Simulation summary

Formula, Symmetry, System, Method, Mean lattice thermal conductivity at 300 K by the Boltzmann equation in a learned potential [W/(m K)], Lattice thermal conductivity in its best direction at 300 K by the Boltzmann equation in a learned potential [W/(m K)], Lattice thermal conductivity in its worst direction at 300 K by the Boltzmann equation in a learned potential [W/(m K)], Ratio of the best direction's lattice thermal conductivity to the worst's at 300 K by the Boltzmann equation in a learned potential, Mean lattice thermal conductivity with one isotope of each element at 300 K by the Boltzmann equation in a learned potential [W/(m K)], "Mean width of the phonons, as a share of their frequency, at 300 K by the Boltzmann equation in a learned potential [%]"
LiSbZn, F4̄3m, temperature: 300, Boltzmann equation in PET-MAD (on a structure that the potential relaxed and DFT didn't), 6.60, 6.60, 6.60, 1.00, 6.70, 1.4
KLiSe, P4/nmm, temperature: 300, Boltzmann equation in PET-MAD (on a structure that the potential relaxed and DFT didn't), 3.60, 4.30, 2.20, 1.96, 3.80, 2.2